Calculated properties

## monoclinic silver magnesium nickel chloride AgMgNiCl6 [C2/c]
r²SCAN+U results
Ag 4d PDOS per atom integrated over occupied states: 9.6
barycentre of the filled part of the Ag 4d band referenced to the Fermi energy: -2.89 eV
Ni 3d PDOS per atom integrated over occupied states: 8.3
barycentre of the filled part of the Ni 3d band referenced to the Fermi energy: -3.34 eV
Cl 3p PDOS per atom integrated over occupied states: 5.6
barycentre of the filled part of the Cl 3p band referenced to the Fermi energy: -2.14 eV

## orthorhombic MgCoAl3 intermetallic [Pnma]
r2SCAN results
Co 3d PDOS per atom integrated over occupied states: 8.2
barycentre of the filled part of the Co 3d band referenced to the Fermi energy: -1.67 eV
Al 3p PDOS per atom integrated over occupied states: 2.4
barycentre of the filled part of the Al 3p band referenced to the Fermi energy: -3.59 eV

## hexagonal tantalum iron silicide TaFeSi [P-62m]
r2SCAN results
Ta 5d PDOS per atom integrated over occupied states: 4.3
barycentre of the filled part of the Ta 5d band referenced to the Fermi energy: -3.18 eV
Fe 3d PDOS per atom integrated over occupied states: 6.8
barycentre of the filled part of the Fe 3d band referenced to the Fermi energy: -2.69 eV
Si 3p PDOS per atom integrated over occupied states: 3.1
barycentre of the filled part of the Si 3p band referenced to the Fermi energy: -4.39 eV

## orthorhombic calcium gallium germanide Ca2Ga3Ge [Pmm2]
r2SCAN results
Ge 4p PDOS per atom integrated over occupied states: 3.3
barycentre of the filled part of the Ge 4p band referenced to the Fermi energy: -3.04 eV